{"compound": "monoclinic AgInW2O8", "space_group": "P2/c", "system": "silver on the indium site (Ag_In)", "method": "r2SCAN with HSE06 band edges", "remark": "further charges may be stable", "transition level ε(1-/2-) measured from the VBM [eV]": 1.25, "transition level ε(1-/2-) measured down from the CBM [eV]": 2.27}
{"compound": "barite-type PbSO4", "system": "(101) surface plane, outermost layer Pb, subsurface 2 O", "method": "r2SCAN", "isotropic surface stress f (tensile positive) [N/m]": 0.2}
{"compound": "cubic MgCu4In", "space_group": "F-43m", "system": "(111) surface plane, outermost layer 3 Cu, subsurface In", "method": "r2SCAN", "E_vac − EF [eV]": 4.43}
{"compound": "chalcopyrite BeSnP2", "system": "neutral missing phosphorus atom (v_P), P-rich", "method": "r2SCAN", "formation energy [eV]": 2.12}
{"compound": "tetragonal BaPdIn2Sn", "space_group": "I4mm", "system": "(112) surface plane, outermost layer Pd, subsurface BaIn2", "method": "r2SCAN", "E_vac − EF [eV]": 3.43}
{"compound": "C13H11CdNO7", "space_group": "P-1", "method": "HSE06", "calculated energy band gap of an isolated layer [eV]": 3.83}
{"compound": "mullite-type Bi2Al4O9", "system": "silicon replacing aluminum (Si_Al), site 4h at 0.15 0.66 0.5", "method": "r2SCAN with HSE06 band edges", "remark": "further charges may be stable", "transition level ε(1+/0) measured from the VBM [eV]": 3.48, "transition level ε(1+/0) measured down from the CBM [eV]": 0.62}
{"compound": "orthorhombic MgMoTeO6", "space_group": "P21212", "system": "chromium replacing magnesium (Cr_Mg), in the growth that favours it most", "method": "r2SCAN+rVV10 with HSE06 band edges", "remark": "further charges may be stable", "formation energy ΔEf with the Fermi level at the center of the bandgap [eV]": 0.06}
{"compound": "Zn5TeSe4", "space_group": "I-4m2", "system": "Li on Zn's site, site 4e at 0 0 0.4", "method": "DD-RSH-CAM", "transition level ε(0/1-) measured from the VBM [eV]": 0.09, "transition level ε(0/1-) measured down from the CBM [eV]": 2.52}
{"compound": "Sr-hardystonite (Sr2ZnSi2O7)", "system": "fluorine replacing oxygen (F_O), site 4e at 0.36 0.86 0.74", "method": "r2SCAN with HSE06 band edges", "ZPL position for hole capture by a center of charge -1 [eV]": 4.45, "E_rel (h⁺ capture at q = -1) [eV]": 1.68, "average vibrational quantum for hole capture by a center of charge -1 [meV]": 62, "lower bound to the Huang-Rhys S factor for hole capture at a centre in charge state -1": 26.9, "classical barrier ΔEb for non-radiative hole capture in the -1 charge state [eV]": 1.15, "luminescence peak if a centre of charge -1 captures a hole radiatively [eV]": 2.78}
{"compound": "cubic Zr3TaC4", "space_group": "Pm-3m", "system": "(210) surface plane, outermost layer ZrTaC2, subsurface Zr2C2 and, on the other side, outermost layer Zr2C2, subsurface ZrTaC2", "method": "r2SCAN", "surface energy γ̄ (mean of top and bottom surfaces) [J m-2]": 2.49, "average tensile surface stress (τ11 + τ22)/2 [N/m]": 1.2}
{"compound": "trigonal Bi4SnTe7", "space_group": "P-3m1", "system": "(0001) surface plane, outermost layer Te, subsurface Bi, Te and Sn, from the bulk band edges", "method": "r2SCAN+rVV10", "electron affinity [eV]": 4.41}
{"compound": "cubic MoGa4", "space_group": "Im-3m", "system": "(100) surface plane, outermost layer a half layer of Mo, subsurface 4 Ga", "method": "r2SCAN", "isotropic surface stress f (tensile positive) [N/m]": 0.9}
{"compound": "hexagonal LuCuIn", "space_group": "P-62m", "system": "(10-10) surface plane, outermost layer In, subsurface Cu and, on the other side, outermost layer LuCuIn, subsurface In", "method": "r2SCAN", "surface energy γ̄ (mean of top and bottom surfaces) [J m-2]": 1.46, "average tensile surface stress (τ11 + τ22)/2 [N/m]": 1.0}
{"compound": "orthorhombic Mn2CoGa", "space_group": "Imm2", "system": "(101) surface plane, outermost layer Mn, subsurface Mn and Ga and, on the other side, outermost layer Co, subsurface Ga", "method": "r2SCAN", "surface energy γ̄ (mean of top and bottom surfaces) [J m-2]": 1.93, "average tensile surface stress (τ11 + τ22)/2 [N/m]": 1.5}
{"compound": "LaNiSn", "space_group": "Pnma", "system": "dilute Mn solute", "method": "r2SCAN", "remark": "it replaces Ni; with a chemical potential of -0.09 eV for the replaced atom", "solution energy relative to the elemental solute [eV]": 0.43}